Calculated properties

Q: What does PBEsol (partly with r2SCAN force constants) + T-matrix and Boltzmann transport give for Ga on C's site in 4H-SiC (space group P63mc) (4H polytype, hexagonal (h) C site, neutral, 1 unpaired electron, 1e20 defects/cm³, averaged over directions) (remark: the same calculation in r2SCAN missed its lab check; leaves out scattering by the defect's spin or reorientation; rough, as its electronic state depends on the k-points; sensitive to a small gap between the defect's levels)?
A: The suppression of the phonon thermal conductivity at 300 K is 71 % and the defect contribution to the thermal resistivity at 300 K is 5.7 m K/kW.

Q: What does r²SCAN give for an O atom (bonded to 3 In and 1 Zn; 2.78 Å from the defect) at an O vacancy (charge 0; the missing O was bonded to 2 In and 2 Zn; nearest metals In at 1.3 Å, Zn at 2.1 Å, In at 2.4 Å, Zn at 3.1 Å and Zn at 3.1 Å) in amorphous In-Ga-Zn-O (In:Ga:Zn = 2:1:3) (remark: such values missed their lab check; a learned potential made the glass)?
A: The electric quadrupole coupling constant C_Q of the O-17 nucleus is 2.64 MHz and the asymmetry parameter η of the electric field gradient tensor is 0.87.

Q: What does r²SCAN give for diffusion of the pair of substitutional Zn and a vacancy on Ru sites along the Σ3 (111)[1-10] symmetric tilt grain boundary in CsCl-type RuAl (remark: not checked against measurements)?
A: The barrier height for diffusive migration along [1-10] is 2.62 eV, the barrier height for diffusive migration along [11-2] is 2.62 eV, the lowest-direction migration energy relative to bulk is 0.30 eV and the migration barrier in the easiest direction minus the bulk's, plus the segregation energy is -0.76 eV.

Task: estimate the harmonic transition-state theory on rev-vdW-DF2 result for the dissociation of adsorbed (CH3)2NNH2 into adsorbed CH3N(CH2)NH2 and H on CO-precovered Ru(0001) (9.8 CO per nm²) (surface cell area 1.02 nm²) (remark: this method missed its lab check on clean surfaces' barriers; the layer rearranges into a higher form than its reference, and a lower one may exist; any barrier to entering the layer is left out; may be too fast, as any rise to the separated fragments isn't counted).
Answer: log10 γ (reaction probability per gas-phase collision with the surface, no blocking by the layer, 300 °C) 0.0

Q: What does G0W0@ωB97X-D3(BJ)//ωB97X-D3(BJ) give for gaseous InH2(NiPr2) (name: (diisopropylamido)dihydridoindium) (remark: not checked against measurements)?
A: The negative of the energy of occupied level 14 relative to vacuum, counted from the highest, degenerate levels grouped is 17.9 eV, the negative of the energy of occupied level 15 relative to vacuum, counted from the highest, degenerate levels grouped is 19.6 eV, the negative of the energy of occupied level 16 relative to vacuum, counted from the highest, degenerate levels grouped is 22.2 eV, the negative of the energy of occupied level 17 relative to vacuum, counted from the highest, degenerate levels grouped is 22.6 eV, the negative of the energy of occupied level 18 relative to vacuum, counted from the highest, degenerate levels grouped is 24.1 eV and the negative of the energy of occupied level 19 relative to vacuum, counted from the highest, degenerate levels grouped is 24.3 eV.

Q: What does rev-vdW-DF2//r2SCAN+rVV10 give for the reaction CBr4(g) → CBr3* + Br* (dissociative adsorption) at the two atoms of one dimer (bare As and bare As) on clean GaAs(001)-β2(2×4) (the dimer is a top one, 2.55 nm² cell) (remark: not checked against measurements; the adsorbed state is at another site)?
A: The binding energy before reaction (negative if bound) is -0.67 eV.

Q: What does r²SCAN give for an O atom (bonded to 3 Ga; 3.21 Å from the defect) at an O vacancy (charge +2; the missing O was bonded to 2 In and 1 Ga; nearest metals Ga at 2.1 Å, In at 2.2 Å, In at 2.4 Å, Ga at 2.9 Å and Ga at 3.4 Å) in amorphous In-Ga oxide (In:Ga = 1:2) (remark: such values missed their lab check; a learned potential made the glass)?
A: The electric quadrupole coupling constant C_Q of the O-17 nucleus is 5.95 MHz and the asymmetry parameter η of the electric field gradient tensor is 0.07.

Task: estimate the HISS result for the complex formed by a manganese-for-gallium substitution and a sulfur-for-nitrogen substitution in hexagonal GaN (μ_tot(q = +1) = 4 μB, μ_tot(q = 0) = 5 μB, q = +1 in a metastable atomic configuration) (remark: such values missed their lab check).
Answer: emission FWHM at 0 K for electron capture in charge state +1 0.52 eV

Q: What does r²SCAN give for an O atom (neighbours Ga at 1.79 Å (which has 4 O), Ga at 1.92 Å (4 O), In at 2.10 Å (6 O); 3.71 Å from the defect) at an O vacancy holding one H (charge -1; as H on metal; the missing O was bonded to 1 In and 2 Ga; nearest metals Ga at 1.9 Å, Ga at 1.9 Å, Zn at 3.0 Å, Ga at 3.1 Å and Ga at 3.2 Å) in amorphous In-Ga-Zn-O (In:Ga:Zn = 1:2:1) (remark: such values missed their lab check; a learned potential made the glass; it may ionize in a larger cell; metals trap two of the electrons, and in HSE06 such forms are almost never as stable as charge +1; includes a lasting rearrangement of the glass)?
A: The electric quadrupole coupling constant C_Q of the O-17 nucleus is 4.18 MHz and the asymmetry parameter η of the electric field gradient tensor is 0.51.

Q: What does PBEsol on r2SCAN geometries give for an P atom inserted into amorphous Ni50Ta50 (inserted into the largest voids, then relaxed, average over sites) (remark: the same calculation in r2SCAN missed its lab check; a learned potential made the glass; single hops understate the barrier to diffusion)?
A: The lowest single-hop migration barrier is 1.19 eV.

Task: estimate the PBEsol ΔSCF on r2SCAN+rVV10 geometries result for a Si atom (in SiH3; bonded to 3 H, and to 4 Cu of the surface; one of 2 alike) of reacted Si2H6 (split into 2 × SiH3 (on Cu)) on bare Cu(100) (coverage 0.99 per nm²) (remark: not checked against measurements; other products may be lower).
Answer: vacuum-referenced Si 2p3/2 binding-energy shift (work function of the adsorbate-free surface added) vs. gas-phase Si2H6 (Si bonded to 3 H and Si) -1.91 eV

Task: estimate the HSE06 result for the complex formed by a tantalum-for-zirconium substitution and an yttrium-for-zirconium substitution in baddeleyite (ZrO2) (lowest-energy configuration for each charge state) (remark: not checked against measurements).
Answer: V_rel (q = -1, EF = VBM) 3.7 Å3 and relaxation volume at charge -1, Fermi level at the bottom of the conduction band 4.3 Å3

Q: What does PBEsol at r2SCAN's lattice give for the complex formed by a substitutional boron impurity and a substitutional magnesium impurity in cubic diamond (C) (q = -1, C3v)?
A: The ⟨d(B–C)⟩ over 3 C neighbors of the defect B is 1.517 Å.

Q: What does PBEsol give for Ta_2 on Si(100)-(2×1) fully terminated by H at one H per dimer atom (lowest energy found, reactions with the surface allowed) (remark: the same calculation in r2SCAN+rVV10 missed its lab check; an atom lies within the surface; includes the cost of raising sunken adatoms to the surface; it reacts with the surface, and a lower structure may well be missing)?
A: The cluster binding energy per atom vs. separated adatoms on the surface (positive = bound) is 0.44 eV.

Task: estimate the r2SCAN+rVV10 result for the band of the Si-O stretch of OH bonded to Si (the lower in wavenumber of 2 such; one mode per cell) at the reacting site before the step O-H* + O-Ru(EtCp)* → (O)2Ru* + EtCpH (earlier: Ru(EtCp)(dmpd) binds at O-H and loses dmpd as Hdmpd; dmpd = 2,4-dimethylpentadienyl) on a-SiO2 terminated by OH at an areal density of 4.1 nm⁻² (cell area 1.5 nm²) (remark: not checked against measurements; one small patch, and a learned potential made the glass).
Answer: integrated IR absorption intensity per cell, polarised along the surface normal 16 km/mol

Q: What does r2SCAN+rVV10 give for a shorted capacitor of wurtzite Zn0.67Mg0.33O (0001) between N-ended VN(111) electrodes (8 cation planes thick, ordered alloy with zigzag chains of the rarer cation, rock-salt VN strained to fit the film, abrupt single-domain model, at the interface that the polarization points away from) (remark: not checked against measurements; an electrode reconstructed)?
A: The density of atomic contacts across the interface between film-side O and electrode-side V is 7.3 per nm², the minimum distance between O in the film and V in the electrode is 1.90 Å, the average length of interfacial contacts between O atoms of the film and V atoms of the electrode is 1.92 Å, the density of atomic contacts across the interface between film-side Zn and electrode-side V is 14.7 per nm², the minimum distance between Zn in the film and V in the electrode is 2.93 Å and the average length of interfacial contacts between Zn atoms of the film and V atoms of the electrode is 3.13 Å.

Task: estimate the optB86b-vdW result for a parallel bilayer of H-WTe2 on GaS in AbbA CaC stacking (stacking written from the bottom layer up, anion sites capitalized, lattice mismatch fully accommodated by strain) (remark: not checked against measurements; sensitive to the choice of valence shells).
Answer: energy relative to AbbA BcB stacking -14.12 meV per unit cell and vdW gap d_vdW (atomic plane to atomic plane) 3.278 Å

Task: estimate the DD-PBE0 on HSE06 geometries result for C on N's site next to O on N's site in Si2N2O (space group Cmc21) (charge +1, spin 1/2, about C1 symmetry, nucleus: Si with 1 O at 1.62 Å, 2 N at 1.71 to 1.73 Å and 1 C at 1.82 Å, 1.82 Å from the atom with the most spin) (remark: the isotropic part lacks core polarization).
Answer: A_iso(²⁹Si) 36.5 MHz and axial spin-dipolar term b of the ²⁹Si A-tensor (A∥ = a_iso + 2b) -1.00 MHz

Task: estimate the HSE06 result for As on In's site in InAlP2 (space group P-4m2).
Answer: most positive stable charge state 2 e

Task: estimate the r2SCAN+rVV10 result for a zero-bias junction of FE Hf0.5Zr0.5O2(001) (Pca2_1) with N-terminated TiN(111) on both sides (10 cation planes thick, ordered alloy, rock-salt TiN strained to fit the film, abrupt single-domain model, polarization counted from cubic fluorite, at the interface that the polarization points away from) (remark: not checked against measurements; an electrode reconstructed).
Answer: density of atomic contacts across the interface between film-side Zr and electrode-side Ti 5.0 per nm², d_min(Zr_film–Ti_electrode) 3.29 Å and mean contact distance d(Zr_film–Ti_electrode) 3.63 Å

Task: estimate the rev-vdW-DF2 + harmonic transition-state theory result for inward C diffusion at stepped Rh(211) (C areal density 1.4 nm⁻², from the energetically preferred site in the top 2.15 Å to that 2.15–4.3 Å below the surface) (remark: this method missed its lab check).
Answer: base-10 logarithm of the rate constant in s⁻¹ at 200 °C -9.1, base-10 logarithm of the rate constant in s⁻¹ at 300 °C -5.3 and base-10 logarithm of the rate constant in s⁻¹ at 400 °C -2.6

Task: estimate the harmonic transition-state theory on RPBE//rev-vdW-DF2 result for HCOO(a) → HCO(a) + O(a) on the Ir(100) facet.
Answer: log10 k_fwd (s⁻¹) at 200 °C 2.7, log10 k_fwd (s⁻¹) at 300 °C 4.3, log10 k_fwd (s⁻¹) at 400 °C 5.5 and log10 of the reverse rate constant in s⁻¹ at 300 °C, per site at unit coverages 7.6

Task: estimate the HSE06 result for nitrogen vacancy near the interface of (0001)-oriented GaN with HfO2 (depth 0.9 Å in GaN, interface 2 = N-polar (000-1) GaN meeting HfO2, 3 Ga + 1 Hf nearest neighbours) (remark: one site in one model; a metastable level; this method missed its lab check).
Answer: Et − Ev (0/-1), a-HfO2 3.34 eV and CTL (0/-1) depth below the a-HfO2 CBM 2.22 eV

Q: What does r²SCAN give for La on Hf's site next to a vacancy of O in HfSiO4 (space group I41/amd) (charge -1, atom: Hf with 7 O at 2.07 to 2.26 Å, 2.3 Å from the defect) (remark: the vacancy's electrons may be shared out unevenly)?
A: The ground-state partial charge on hafnium from Bader analysis is 2.63 e and the Hf Bader charge variation ΔQ with respect to the perfect lattice is -0.11 e.

Task: estimate the HSE06 on r2SCAN geometries result for an Ni atom inserted into amorphous GeSe (εF = Eg/2, referenced to the VBM) (remark: not checked against measurements; a learned potential made the glass).
Answer: lowest-energy charge state 0.00 e

Task: estimate the PBEsol on r2SCAN geometries result for Fe migration by the vacancy mechanism in OsAl (space group Pm-3m) (on Os's site, paired with a vacancy of Os) (remark: not checked against measurements; an upper bound; activation energies built on it missed their lab check).
Answer: migration energy for three-dimensional diffusion 2.85 eV and peak energy of the highest impurity–vacancy exchange step, measured from the most strongly bound impurity–vacancy pair 2.22 eV

Q: What does ωB97X-D3(BJ) give for the bimolecular gas-phase exchange WO(CH3)3F + Al(CH3)3 → WO(CH3)4 + Al(CH3)2F?
A: The W–F bond distance (reacting bond, first reactant) is 1.95 Å, the W–F Mayer bond order in the first reactant (reacting bond) is 0.85, the net charge on the W atom in reactant 1 by Hirshfeld partitioning is 0.73 e, the bond distance d(Al–C) (reactant 2, reacting bond) is 1.96 Å, the second-reactant Mayer bond order for the Al–C bond that undergoes reaction is 1.05 and the Al Hirshfeld charge (reactant 2) is 0.59 e.

Task: estimate the DD-PBE0 on HSE06 geometries result for the complex formed by a tungsten-for-hafnium substitution and a zirconium-for-hafnium substitution in baddeleyite-type HfO2 (charge +1, spin 1/2, about C1 symmetry, nucleus: Hf with 7 O at 2.04 to 2.23 Å, 3.42 Å from the atom with the most spin).
Answer: integrated spin magnetization in the atom's Voronoi volume 0.006 electrons

Task: estimate the LAK on r2SCAN geometries result for an O atom (bonded to 2 In and 1 Ga at 1.83 to 2.20 Å) in amorphous In-Ga-Zn-O (In:Ga:Zn = 3:2:1) (defect-free, melt-quenched sample 5) (remark: such values missed their lab check; a learned potential made the glass).
Answer: electric quadrupole coupling constant C_Q of the O-17 nucleus 4.66 MHz

Q: What does PBE0-D3(BJ)/SMD//B3LYP-D4 with no outer waters give for the aqueous conversion of [Sn(C3H2O4)(OH)3(H2O)]⁻ (distorted octahedral, singlet, ligand bound by 2 carboxyl O) to [Sn(C3H2O4)(OH)3(H2O)2]⁻ (octahedral, singlet, ligand bound by 1 carboxyl O) (balanced by liquid water; ligand, in any protonation state: malonate) (remark: not checked against measurements)?
A: The standard-state Gibbs free energy change (25 °C) is 27.4 kJ mol⁻¹.

Q: What does harmonic transition-state theory on r2SCAN+rVV10//rev-vdW-DF2 give for bond scission in CoH(PF3)4* to give CoH(PF3)3* and PF3* on the CoSi(100) slab terminated by Co and Si and precovered with silicon at 15.4 atoms/nm² (surface cell area 1.56 nm²) (remark: the same calculation in rev-vdW-DF2 missed its lab check on clean surfaces' barriers; the layer is metastable; a lower path, on which other bonds change too, may exist; the slab's lower magnetic state isn't used)?
A: The log10 k_fwd (s⁻¹) at 200 °C is -4.6, the log10 k_fwd (s⁻¹) at 300 °C is -1.4, the log10 k_fwd (s⁻¹) at 400 °C is 0.9, the log10 of the reverse rate constant in s⁻¹ at 300 °C, per site at unit coverages is -6.3 and the log10 of the reactive uptake coefficient per gas-surface collision at T = 300 °C is -13.1.

Task: estimate the r2SCAN on HSE06 geometries result for the complex formed by a vacancy and a hydrogen interstitial defect in diamond-cubic Ge (at the measured lattice, charge -2, spin 1/2, about Cs symmetry, nucleus: Ge with 4 Ge at 2.45 to 2.46 Å, 4.31 Å from the atom with the most spin, mean of 2 alike) (remark: probably depends on the cell's size; sensitive to the k-mesh).
Answer: integrated spin magnetization in the atom's Voronoi volume 0.017 electrons